| Compound | Case | Functional | Remark | Result |
|---|---|---|---|---|
| SiHCl₃* → SiHCl₂* + Cl* on the Si-terminated CoSi₂(111) surface | - | optB88-vdW//rev-vdW-DF2 | not checked against measurements | reaction energy with each species adsorbed separately -0.62 eV |
| SiCl₃OH(a) → SiCl₃(a) + OH(a) at the Si-terminated Mo₃Si(110) surface | - | optB88-vdW//rev-vdW-DF2 | not checked against measurements | reaction energy with each species adsorbed separately -0.61 eV |
| a-HfO₂ (6.7 OH/nm²) | reaction O-H* + HfCp2Me2 → O-Hf(C5H5)2Me* + CH4 (HfCp2Me2 = bis(cyclopentadienyl)dimethylhafnium), 1.19 nm² of surface per supercell | r2SCAN+rVV10 | not checked against measurements; one patch of a glass that a learned potential made | adsorbed-product state energy with respect to the isolated reactants -2.68 eV; overall energy change of reaction from isolated reactants to isolated products -2.37 eV; desorption energy of the gaseous by-product 0.30 eV |
| reaction Ru(acac)2(CO)2* → Ru(acac)(CO)2* + acac* on Ru(10-15) | acac: acetylacetonate | rev-vdW-DF2 | this method puts whole depositions too far uphill | reaction energy with each species adsorbed separately -2.83 eV |